Relaxed structures from a DFT study of these cases:
- a 2-atom Re cluster on bare InP(110)
- a single Re adatom on bare InP(110)
- a 3-atom Re cluster on bare InP(110)

They can include metastable forms and reference structures, such as a clean host or a free molecule. Learned potentials proposed many of the starting structures, and made any amorphous part.

A slab (In30P30Re, net moment 1 μB), relaxed in r2SCAN+rVV10 with the first 24 atoms held:
61
Lattice="12.4857 0 0 0 11.7716 0 0 0 27.3" pbc="T T F"
P 2.081 1.657 2.001
P 6.243 1.657 2.001
P 10.405 1.657 2.001
P 2.081 7.543 2.001
P 6.243 7.543 2.001
P 10.405 7.543 2.001
In 0 0.414 2.651
In 4.162 0.414 2.651
In 8.324 0.414 2.651
In 0 6.3 2.651
In 4.162 6.3 2.651
In 8.324 6.3 2.651
In 2.081 2.927 4.232
In 6.243 2.927 4.232
In 10.405 2.927 4.232
In 2.081 8.813 4.232
In 6.243 8.813 4.232
In 10.405 8.813 4.232
P 0 4.406 4.312
P 4.162 4.406 4.312
P 8.324 4.406 4.312
P 0 10.292 4.312
P 4.162 10.292 4.312
P 8.324 10.292 4.312
P 10.407 1.426 6.297
P 2.086 1.472 6.343
In 0.002 5.995 6.311
P 6.241 1.497 6.394
In 4.171 5.888 6.397
In 8.342 5.935 6.388
P 2.107 7.401 6.392
P 6.251 7.4 6.388
In 4.178 11.749 6.412
In 8.309 11.743 6.403
P 10.417 7.483 6.478
In 0.029 11.708 6.475
In 10.146 2.923 8.305
In 1.962 2.922 8.432
P 12.296 4.422 8.384
In 6.096 2.925 8.536
P 4.031 4.399 8.48
P 8.166 4.446 8.471
P 4.206 10.227 8.451
P 8.393 10.322 8.527
In 2.066 8.78 8.571
In 6.306 8.812 8.553
In 10.563 8.905 8.729
P 0.158 10.456 8.686
In 8.147 0.559 10.054
In 4.036 0.271 10.221
In 4.116 6.303 10.154
In 8.344 6.329 10.162
In 1.195 0.586 10.301
P 10.627 1.33 10.349
Re 12.264 2.888 10.275
In 12.444 6.016 10.445
P 6.051 1.703 10.811
P 2.021 7.481 10.778
P 6.225 7.52 10.767
P 10.426 7.502 10.857
P 0.268 3.872 12.116

A slab (In30P30Re, net moment 1 μB), relaxed in PBEsol with the first 24 atoms held:
61
Lattice="12.4857 0 0 0 11.7716 0 0 0 27.3" pbc="T T F"
P 2.081 1.657 2.001
P 6.243 1.657 2.001
P 10.405 1.657 2.001
P 2.081 7.543 2.001
P 6.243 7.543 2.001
P 10.405 7.543 2.001
In 0 0.414 2.651
In 4.162 0.414 2.651
In 8.324 0.414 2.651
In 0 6.3 2.651
In 4.162 6.3 2.651
In 8.324 6.3 2.651
In 2.081 2.927 4.232
In 6.243 2.927 4.232
In 10.405 2.927 4.232
In 2.081 8.813 4.232
In 6.243 8.813 4.232
In 10.405 8.813 4.232
P 0 4.406 4.312
P 4.162 4.406 4.312
P 8.324 4.406 4.312
P 0 10.292 4.312
P 4.162 10.292 4.312
P 8.324 10.292 4.312
P 10.412 1.419 6.28
P 2.09 1.478 6.339
In 12.474 6.011 6.299
P 6.239 1.494 6.382
In 4.162 5.903 6.381
In 8.33 5.946 6.374
P 2.098 7.409 6.395
P 6.241 7.412 6.386
In 8.308 11.749 6.393
In 4.168 11.753 6.401
P 10.404 7.487 6.471
In 0.04 11.714 6.469
In 10.139 2.91 8.282
P 12.361 4.361 8.347
P 4.184 10.242 8.447
In 2.062 2.831 8.504
In 6.117 2.94 8.506
P 4.055 4.406 8.452
P 8.181 4.454 8.451
In 6.294 8.837 8.543
P 8.391 10.324 8.512
In 2.055 8.783 8.574
In 10.555 8.905 8.706
P 0.142 10.458 8.683
In 8.153 0.593 10.003
In 4.011 0.376 10.118
In 4.136 6.314 10.11
In 8.345 6.353 10.12
P 10.714 1.238 10.235
Re 12.259 2.891 10.206
In 1.158 0.54 10.357
In 12.459 5.994 10.398
P 6.23 7.54 10.75
P 6.053 1.734 10.778
P 2.027 7.456 10.76
P 10.445 7.488 10.821
P 0.152 3.876 12.08

A slab (In30P30Re, net moment 1 μB), relaxed in rev-vdW-DF2 with the first 24 atoms held:
61
Lattice="12.4857 0 0 0 11.7716 0 0 0 27.3" pbc="T T F"
P 2.081 1.657 2.001
P 6.243 1.657 2.001
P 10.405 1.657 2.001
P 2.081 7.543 2.001
P 6.243 7.543 2.001
P 10.405 7.543 2.001
In 0 0.414 2.651
In 4.162 0.414 2.651
In 8.324 0.414 2.651
In 0 6.3 2.651
In 4.162 6.3 2.651
In 8.324 6.3 2.651
In 2.081 2.927 4.232
In 6.243 2.927 4.232
In 10.405 2.927 4.232
In 2.081 8.813 4.232
In 6.243 8.813 4.232
In 10.405 8.813 4.232
P 0 4.406 4.312
P 4.162 4.406 4.312
P 8.324 4.406 4.312
P 0 10.292 4.312
P 4.162 10.292 4.312
P 8.324 10.292 4.312
P 10.41 1.435 6.325
In 0.01 5.986 6.341
P 2.078 1.491 6.377
P 6.241 1.505 6.421
In 4.172 5.891 6.419
In 8.348 5.925 6.42
P 2.109 7.418 6.428
P 6.256 7.408 6.415
In 8.31 11.735 6.434
In 4.169 11.753 6.437
P 10.421 7.487 6.51
In 0.03 11.698 6.515
In 10.129 2.893 8.379
In 1.993 2.875 8.54
P 4.029 4.418 8.524
P 12.289 4.427 8.472
P 8.164 4.458 8.54
P 4.193 10.233 8.497
In 6.091 2.922 8.587
In 2.045 8.769 8.643
In 6.298 8.802 8.608
P 8.384 10.327 8.579
In 10.551 8.893 8.791
P 0.139 10.471 8.764
In 8.152 0.577 10.149
In 4.063 0.279 10.292
Re 12.266 2.891 10.343
In 4.116 6.3 10.253
In 8.333 6.335 10.275
P 10.718 1.238 10.376
In 1.21 0.557 10.485
In 12.437 6.028 10.557
P 6.046 1.759 10.918
P 2.021 7.508 10.896
P 6.214 7.566 10.88
P 10.417 7.539 10.979
P 0.196 3.859 12.229

A slab (In30P30Re2), relaxed in r2SCAN+rVV10 with the first 24 atoms held:
62
Lattice="12.4857 0 0 0 11.7716 0 0 0 27.3" pbc="T T F"
P 2.081 1.657 2.001
P 6.243 1.657 2.001
P 10.405 1.657 2.001
P 2.081 7.543 2.001
P 6.243 7.543 2.001
P 10.405 7.543 2.001
In 0 0.414 2.651
In 4.162 0.414 2.651
In 8.324 0.414 2.651
In 0 6.3 2.651
In 4.162 6.3 2.651
In 8.324 6.3 2.651
In 2.081 2.927 4.232
In 6.243 2.927 4.232
In 10.405 2.927 4.232
In 2.081 8.813 4.232
In 6.243 8.813 4.232
In 10.405 8.813 4.232
P 0 4.406 4.312
P 4.162 4.406 4.312
P 8.324 4.406 4.312
P 0 10.292 4.312
P 4.162 10.292 4.312
P 8.324 10.292 4.312
In 8.327 0.133 6.288
P 6.245 7.292 6.321
In 4.238 0.005 6.402
In 12.47 0.037 6.38
P 2.108 1.453 6.407
P 6.248 1.596 6.41
P 10.413 1.571 6.412
In 4.153 5.808 6.428
In 8.335 5.839 6.433
In 0.037 5.897 6.399
P 2.097 7.404 6.403
P 10.399 7.399 6.381
P 4.201 10 8.305
P 0.036 4.402 8.442
In 10.157 8.963 8.404
In 10.362 3.052 8.547
P 4.157 4.307 8.535
P 12.306 10.37 8.492
In 2.084 2.865 8.563
In 1.881 8.838 8.566
P 7.96 10.963 8.63
In 6.358 2.94 8.652
P 8.345 4.638 8.687
In 6.103 7.887 8.797
Re 5.847 10.745 9.675
In 3.872 6.476 9.86
In 12.101 6.357 10.048
In 12.368 0.477 10.19
In 9.08 6.716 10.243
Re 8.162 9.302 10.285
P 6.183 1.236 10.599
In 3.714 0.201 10.679
In 8.668 0.486 10.757
P 1.77 7.534 10.758
P 1.883 1.789 10.916
P 10.581 2.04 10.894
P 6.017 9.188 11.262
P 9.421 9.927 11.95

A slab (In30P30Re2), relaxed in r2SCAN+rVV10 with the first 24 atoms held:
62
Lattice="12.4857 0 0 0 11.7716 0 0 0 27.3" pbc="T T F"
P 2.081 1.657 2.001
P 6.243 1.657 2.001
P 10.405 1.657 2.001
P 2.081 7.543 2.001
P 6.243 7.543 2.001
P 10.405 7.543 2.001
In 0 0.414 2.651
In 4.162 0.414 2.651
In 8.324 0.414 2.651
In 0 6.3 2.651
In 4.162 6.3 2.651
In 8.324 6.3 2.651
In 2.081 2.927 4.232
In 6.243 2.927 4.232
In 10.405 2.927 4.232
In 2.081 8.813 4.232
In 6.243 8.813 4.232
In 10.405 8.813 4.232
P 0 4.406 4.312
P 4.162 4.406 4.312
P 8.324 4.406 4.312
P 0 10.292 4.312
P 4.162 10.292 4.312
P 8.324 10.292 4.312
In 8.354 0.118 6.312
P 6.234 7.263 6.265
In 4.215 0.049 6.363
In 12.455 0.003 6.411
P 2.078 1.467 6.418
P 6.264 1.575 6.394
P 10.424 1.581 6.43
In 4.127 5.808 6.423
In 8.371 5.877 6.4
In 12.475 5.914 6.375
P 2.082 7.406 6.411
P 10.4 7.44 6.41
P 4.205 10.073 8.273
P 4.172 4.312 8.533
P 0.044 4.453 8.461
P 12.341 10.336 8.533
In 2.077 2.902 8.567
In 6.341 2.907 8.617
In 10.41 3.046 8.585
P 8.332 4.58 8.619
In 1.947 8.864 8.577
P 8 10.897 8.644
In 6.082 7.979 8.678
In 10.409 8.565 8.789
Re 5.867 10.77 9.63
In 3.99 6.479 9.876
In 12.312 6.581 9.863
In 12.46 0.465 10.187
In 8.425 6.603 10.235
Re 8.144 9.281 10.283
In 3.799 0.331 10.637
P 6.299 1.236 10.591
In 8.766 0.428 10.803
P 1.954 7.585 10.802
P 1.926 1.842 10.934
P 10.655 2.015 10.901
P 5.969 9.253 11.237
P 9.365 9.894 11.999

A slab (In30P30Re2), relaxed in PBEsol with the first 24 atoms held:
62
Lattice="12.4857 0 0 0 11.7716 0 0 0 27.3" pbc="T T F"
P 2.081 1.657 2.001
P 6.243 1.657 2.001
P 10.405 1.657 2.001
P 2.081 7.543 2.001
P 6.243 7.543 2.001
P 10.405 7.543 2.001
In 0 0.414 2.651
In 4.162 0.414 2.651
In 8.324 0.414 2.651
In 0 6.3 2.651
In 4.162 6.3 2.651
In 8.324 6.3 2.651
In 2.081 2.927 4.232
In 6.243 2.927 4.232
In 10.405 2.927 4.232
In 2.081 8.813 4.232
In 6.243 8.813 4.232
In 10.405 8.813 4.232
P 0 4.406 4.312
P 4.162 4.406 4.312
P 8.324 4.406 4.312
P 0 10.292 4.312
P 4.162 10.292 4.312
P 8.324 10.292 4.312
In 8.335 0.155 6.274
P 6.244 7.256 6.279
In 4.229 0.027 6.385
In 12.468 0.048 6.367
P 2.102 1.474 6.41
P 6.247 1.6 6.404
P 10.418 1.585 6.413
In 4.138 5.802 6.427
In 8.358 5.842 6.421
In 0.03 5.896 6.389
P 2.092 7.4 6.393
P 10.409 7.405 6.376
P 4.174 9.992 8.251
P 4.165 4.333 8.548
P 0.029 4.424 8.451
In 1.872 8.841 8.544
In 10.212 8.896 8.467
P 12.313 10.372 8.471
In 2.082 2.899 8.559
In 6.349 2.934 8.645
In 10.374 3.054 8.552
P 7.946 10.989 8.624
P 8.344 4.625 8.665
In 6.102 7.918 8.712
Re 5.825 10.748 9.594
In 3.87 6.537 9.831
In 12.079 6.479 9.928
In 12.386 0.489 10.142
In 8.961 6.708 10.202
Re 8.128 9.317 10.233
In 3.704 0.231 10.577
P 6.2 1.192 10.559
P 1.763 7.564 10.741
In 8.691 0.477 10.789
P 1.882 1.807 10.901
P 10.608 2.038 10.889
P 5.957 9.153 11.157
P 9.265 9.939 11.995

A slab (In30P30Re2), relaxed in rev-vdW-DF2 with the first 24 atoms held:
62
Lattice="12.4857 0 0 0 11.7716 0 0 0 27.3" pbc="T T F"
P 2.081 1.657 2.001
P 6.243 1.657 2.001
P 10.405 1.657 2.001
P 2.081 7.543 2.001
P 6.243 7.543 2.001
P 10.405 7.543 2.001
In 0 0.414 2.651
In 4.162 0.414 2.651
In 8.324 0.414 2.651
In 0 6.3 2.651
In 4.162 6.3 2.651
In 8.324 6.3 2.651
In 2.081 2.927 4.232
In 6.243 2.927 4.232
In 10.405 2.927 4.232
In 2.081 8.813 4.232
In 6.243 8.813 4.232
In 10.405 8.813 4.232
P 0 4.406 4.312
P 4.162 4.406 4.312
P 8.324 4.406 4.312
P 0 10.292 4.312
P 4.162 10.292 4.312
P 8.324 10.292 4.312
In 8.336 0.121 6.324
P 6.238 7.302 6.348
In 4.247 0.002 6.429
In 12.474 0.029 6.412
P 2.112 1.461 6.436
P 6.256 1.605 6.443
P 10.418 1.583 6.446
In 0.034 5.89 6.433
P 2.095 7.415 6.43
P 10.394 7.405 6.403
In 4.144 5.8 6.467
In 8.331 5.831 6.459
P 4.239 9.987 8.349
P 0.044 4.414 8.508
In 10.149 8.937 8.469
P 12.309 10.365 8.545
In 2.084 2.84 8.631
In 10.357 3.061 8.603
P 4.149 4.319 8.605
In 1.899 8.823 8.629
In 6.351 2.932 8.718
P 8.331 4.656 8.745
P 7.962 10.996 8.723
In 6.191 7.857 8.857
Re 5.848 10.75 9.773
In 3.925 6.495 9.992
In 12.123 6.377 10.155
In 12.337 0.467 10.279
In 9.071 6.702 10.402
Re 8.172 9.324 10.38
P 6.122 1.237 10.698
In 3.634 0.098 10.798
In 8.634 0.532 10.902
P 1.801 7.58 10.884
P 1.862 1.796 11.019
P 10.576 2.089 10.991
P 6.015 9.173 11.362
P 9.423 9.953 12.068

A slab (In30P30Re3, net moment 1 μB), relaxed in r2SCAN+rVV10 with the first 24 atoms held:
63
Lattice="12.4857 0 0 0 11.7716 0 0 0 27.3" pbc="T T F"
P 2.081 1.657 2.001
P 6.243 1.657 2.001
P 10.405 1.657 2.001
P 2.081 7.543 2.001
P 6.243 7.543 2.001
P 10.405 7.543 2.001
In 0 0.414 2.651
In 4.162 0.414 2.651
In 8.324 0.414 2.651
In 0 6.3 2.651
In 4.162 6.3 2.651
In 8.324 6.3 2.651
In 2.081 2.927 4.232
In 6.243 2.927 4.232
In 10.405 2.927 4.232
In 2.081 8.813 4.232
In 6.243 8.813 4.232
In 10.405 8.813 4.232
P 0 4.406 4.312
P 4.162 4.406 4.312
P 8.324 4.406 4.312
P 0 10.292 4.312
P 4.162 10.292 4.312
P 8.324 10.292 4.312
In 4.171 0.173 6.237
P 6.228 7.226 6.202
In 8.386 0.081 6.331
P 2.041 1.522 6.409
P 6.304 1.55 6.388
In 12.426 5.873 6.402
P 2.058 7.365 6.381
In 12.448 11.756 6.439
P 10.431 1.59 6.465
In 4.109 5.799 6.465
In 8.377 5.817 6.452
P 10.378 7.417 6.46
P 4.544 10.632 8.346
In 2.115 9.005 8.358
P 0.11 4.459 8.534
In 6.305 8.225 8.461
P 12.362 10.255 8.522
P 8.038 10.449 8.498
In 2.157 2.923 8.584
In 6.313 2.902 8.583
In 10.409 3.095 8.627
P 4.232 4.389 8.587
P 8.303 4.552 8.687
In 10.513 8.297 8.982
In 0.334 6.716 9.789
Re 6.261 10.991 9.869
In 12.46 0.428 10.132
Re 4.197 9.154 10.089
Re 8.313 9.162 10.434
In 4.847 6.116 10.487
In 7.702 6.482 10.456
In 3.457 11.656 10.652
P 6.328 1.326 10.77
P 2.698 7.485 10.797
In 8.762 0.236 10.867
P 1.966 1.785 10.898
P 10.576 1.886 10.863
P 6.136 9.375 11.506
P 9.824 9.744 11.888

A slab (In30P30Re3, net moment 1 μB), relaxed in PBEsol with the first 24 atoms held:
63
Lattice="12.4857 0 0 0 11.7716 0 0 0 27.3" pbc="T T F"
P 2.081 1.657 2.001
P 6.243 1.657 2.001
P 10.405 1.657 2.001
P 2.081 7.543 2.001
P 6.243 7.543 2.001
P 10.405 7.543 2.001
In 0 0.414 2.651
In 4.162 0.414 2.651
In 8.324 0.414 2.651
In 0 6.3 2.651
In 4.162 6.3 2.651
In 8.324 6.3 2.651
In 2.081 2.927 4.232
In 6.243 2.927 4.232
In 10.405 2.927 4.232
In 2.081 8.813 4.232
In 6.243 8.813 4.232
In 10.405 8.813 4.232
P 0 4.406 4.312
P 4.162 4.406 4.312
P 8.324 4.406 4.312
P 0 10.292 4.312
P 4.162 10.292 4.312
P 8.324 10.292 4.312
In 4.166 0.19 6.22
P 6.232 7.215 6.188
In 8.384 0.102 6.312
P 2.037 1.532 6.407
P 6.299 1.561 6.39
In 8.38 5.815 6.447
In 12.425 5.874 6.394
P 2.056 7.359 6.37
P 10.38 7.413 6.448
In 12.449 11.765 6.43
P 10.433 1.599 6.459
In 4.108 5.799 6.462
In 2.123 9.014 8.33
P 4.56 10.637 8.316
In 6.313 8.241 8.433
P 0.102 4.467 8.531
P 12.361 10.239 8.494
P 8.045 10.471 8.473
In 2.148 2.931 8.577
In 6.303 2.909 8.586
In 10.408 3.097 8.618
P 4.223 4.402 8.593
P 8.299 4.554 8.683
In 10.496 8.31 8.95
In 0.357 6.759 9.719
Re 6.261 10.996 9.844
In 12.467 0.418 10.084
Re 4.207 9.151 10.054
In 7.709 6.5 10.418
Re 8.306 9.17 10.403
In 4.859 6.155 10.459
In 3.462 11.658 10.602
In 8.762 0.238 10.826
P 6.329 1.321 10.754
P 10.591 1.874 10.844
P 2.706 7.512 10.778
P 1.96 1.776 10.881
P 6.138 9.363 11.474
P 9.822 9.757 11.854

A slab (In30P30Re3, net moment 1 μB), relaxed in rev-vdW-DF2 with the first 24 atoms held:
63
Lattice="12.4857 0 0 0 11.7716 0 0 0 27.3" pbc="T T F"
P 2.081 1.657 2.001
P 6.243 1.657 2.001
P 10.405 1.657 2.001
P 2.081 7.543 2.001
P 6.243 7.543 2.001
P 10.405 7.543 2.001
In 0 0.414 2.651
In 4.162 0.414 2.651
In 8.324 0.414 2.651
In 0 6.3 2.651
In 4.162 6.3 2.651
In 8.324 6.3 2.651
In 2.081 2.927 4.232
In 6.243 2.927 4.232
In 10.405 2.927 4.232
In 2.081 8.813 4.232
In 6.243 8.813 4.232
In 10.405 8.813 4.232
P 0 4.406 4.312
P 4.162 4.406 4.312
P 8.324 4.406 4.312
P 0 10.292 4.312
P 4.162 10.292 4.312
P 8.324 10.292 4.312
P 6.223 7.255 6.248
In 4.181 0.151 6.27
In 8.386 0.076 6.364
P 2.05 1.529 6.436
P 6.303 1.562 6.424
In 12.432 5.863 6.441
P 2.065 7.369 6.403
P 10.434 1.598 6.49
In 4.118 5.781 6.505
In 8.367 5.82 6.48
P 10.38 7.425 6.48
In 12.457 11.754 6.468
In 2.13 8.994 8.413
P 4.467 10.768 8.511
P 0.113 4.462 8.593
In 6.229 8.206 8.557
P 12.356 10.256 8.572
P 7.99 10.488 8.583
In 2.165 2.898 8.651
In 6.298 2.892 8.657
In 10.409 3.091 8.673
P 4.222 4.413 8.678
P 8.298 4.559 8.737
In 10.454 8.331 9
In 0.296 6.735 9.913
Re 6.229 11.043 9.984
In 12.433 0.436 10.214
Re 4.173 9.156 10.209
In 7.748 6.487 10.546
Re 8.284 9.189 10.52
In 4.87 6.052 10.716
P 6.291 1.357 10.934
In 3.338 11.61 10.863
In 8.746 0.291 11.029
P 1.926 1.838 11.025
P 10.577 1.95 10.966
P 2.731 7.496 10.97
P 6.123 9.394 11.627
P 9.801 9.779 11.992
